Computed values

r2SCAN on HSE06 geometries gives an oxygen divacancy (v$_{O}$–v$_{O}$) in θ-aluminum oxide (charge -1, spin 1/2, on the O site with 3 Al at a mean 1.83 Å and the O site with 3 Al at a mean 1.79 Å, about C1 symmetry, nucleus: Al with 3 O at 1.79 to 1.84 Å, 3.15 Å from the atom with the most spin) a ²⁷Al nuclear quadrupole coupling constant (NQCC) of 11.8 MHz and a N↑ − N↓ in the atom's Voronoi cell of 0.132 electrons.

DD-PBE0 on HSE06 geometries predicts that Ga on Al's site next to interstitial N in wurtzite AlN (space group P63mc) (charge +1, spin 1, about Cs symmetry, nucleus: Al with 4 N at 1.84 to 1.88 Å, 2.62 Å from the atom with the most spin, mean of 2 alike) has a ²⁷Al nuclear quadrupole coupling constant (NQCC) of 13.0 MHz and a N↑ − N↓ in the atom's Voronoi cell of 0.027 electrons.

DD-PBE0 on HSE06 geometries gives the magnesium-aluminum pair (Mg$_{Ga}$–Al$_{Ga}$) in β-gallium(III) oxide (charge +1, spin 1, on the Ga site with 6 O at a mean 2.00 Å and the Ga site with 6 O at a mean 2.00 Å, about C1 symmetry, nucleus: Al with 6 O at 1.88 to 2.00 Å, part of the defect, 4.9 Å from the atom with the most spin) a ²⁷Al nuclear quadrupole coupling constant (NQCC) of 4.75 MHz and a N↑ − N↓ in the atom's Voronoi cell of -0.007 electrons.

HSE06 gives the beryllium-aluminum pair (Be$_{B}$–Al$_{B}$) in h-boron nitride (space group P6$_3$/mmc) (at the measured lattice, charge +1, spin 1, about C1 symmetry, nucleus: Al with 4 N at 1.77 to 2.01 Å, part of the defect, 1.79 Å from the atom with the most spin) a ²⁷Al nuclear quadrupole coupling constant (NQCC) of 8.84 MHz, an asymmetry of the EFG tensor of 0.87, a N↑ − N↓ in the atom's Voronoi cell of 0.004 electrons, a s-projected spin magnetization within the atom's PAW sphere of -0.005 electrons, an atomic p spin population ρ$_p$ (PAW sphere) of -0.002 electrons and a N$_d$↑ − N$_d$↓ in the atom's PAW sphere of 0.012 electrons.

PBEsol on HSE06 geometries predicts that the lanthanum-aluminum pair (La$_{Zr}$–Al$_{Zr}$) in baddeleyite (zirconium dioxide) (charge -1, spin 1/2, about C1 symmetry, nucleus: Al with 6 O at 1.86 to 2.16 Å, part of the defect, 1.88 Å from the atom with the most spin) (remark: this charge is never the stable one) has a ²⁷Al nuclear quadrupole coupling constant (NQCC) of -3.89 MHz and a N↑ − N↓ in the atom's Voronoi cell of -0.003 electrons.

PBEsol on HSE06 geometries predicts that the boron-aluminum pair (B$_{C}$–Al$_{Si}$) in 4H-silicon carbide (4H polytype, charge -1, spin 1/2, on the hexagonal site of Si and the quasi-cubic site of C, about Cs symmetry, nucleus: Al with 3 C at 1.96 Å and 1 B at 2.12 Å, part of the defect, 2.12 Å from the atom with the most spin) has a ²⁷Al nuclear quadrupole coupling constant (NQCC) of 9.11 MHz and a N↑ − N↓ in the atom's Voronoi cell of 0.127 electrons.